Computed values

With LAK on r²SCAN geometries, we obtain for an O atom (bonded to 1 In, 1 Ga and 1 Zn at 1.82 to 2.10 Å) in low-density amorphous structure of InGaZnO4 at 5.53 grams per cubic centimetre (defect-free, melt-quenched sample 6) (remark: such values missed their lab check; a learned potential made the glass) a nuclear quadrupole coupling constant C_Q of ¹⁷O of 4.80 MHz.

With LAK on r²SCAN geometries, we obtain for an O atom (bonded to 1 In, 1 Ga and 1 Zn; 3.15 Å from the defect) at interstitial H (charge -1; as a hydroxyl; nearest metals Ga at 2.4 Å, In at 2.7 Å, In at 2.8 Å, Ga at 3.1 Å and Zn at 3.4 Å) in amorphous InGaZnO_x (In/Ga/Zn molar ratio 1/3/2) (remark: such values missed their lab check; a learned potential made the glass; metals trap two of the electrons, and in HSE06 such forms are almost never as stable as charge +1) a nuclear quadrupole coupling constant C_Q of ¹⁷O of 5.71 MHz.

With HSE06 on r²SCAN geometries, we obtain for an O atom (bonded to 1 Ga and 2 Zn at 1.84 to 1.97 Å) in amorphous InGaZnO_x (In/Ga/Zn molar ratio 1/2/1) (defect-free, melt-quenched sample 2) (remark: such values missed their lab check; a learned potential made the glass) a nuclear quadrupole coupling constant C_Q of ¹⁷O of 5.28 MHz.

With r²SCAN, we obtain for an O atom (bonded to 4 In at 2.10 to 2.28 Å) in amorphous InGaZnO_x (In/Ga/Zn molar ratio 2/1/1) (defect-free, melt-quenched sample 4) (remark: such values missed their lab check; a learned potential made the glass) a nuclear quadrupole coupling constant C_Q of ¹⁷O of 3.72 MHz and an EFG asymmetry parameter η of 0.33.

Calculations on an O atom (bonded to 2 In and 1 Zn; 2.96 Å from the defect) at interstitial H (charge -1; as H on metal; nearest metals In at 1.9 Å, In at 2.0 Å, Zn at 3.1 Å, Zn at 3.3 Å and Zn at 3.5 Å) in amorphous InGaZnO_x (In/Ga/Zn molar ratio 2/1/2) with r²SCAN (remark: such values missed their lab check; a learned potential made the glass; usually not the lowest form at this charge; includes a lasting rearrangement of the glass) yield a nuclear quadrupole coupling constant C_Q of ¹⁷O of 5.50 MHz and an EFG asymmetry parameter η of 0.35.

Calculations on an O atom (bonded to 3 In and 1 Ga; to 2 In and 1 Ga without the defect; 3.59 Å from the defect) at interstitial H (charge +1; as a hydroxyl; nearest metals Ga at 2.3 Å, In at 2.6 Å, In at 2.8 Å, In at 3.0 Å and In at 3.0 Å) in amorphous ternary oxide containing indium and gallium in a mole ratio of 3 to 1 with HSE06 on r²SCAN geometries (remark: such values missed their lab check; a learned potential made the glass; the sign means little, as η is near 1) yield a nuclear quadrupole coupling constant C_Q of ¹⁷O of 2.66 MHz.

Calculations on an O atom (bonded to 2 In and 2 Ga at 1.93 to 2.27 Å) in amorphous InGaZnO_x (In/Ga/Zn molar ratio 4/1/1) (defect-free, melt-quenched sample 3) with r²SCAN with semicore states (remark: such values missed their lab check; a learned potential made the glass) yield a nuclear quadrupole coupling constant C_Q of ¹⁷O of 3.84 MHz.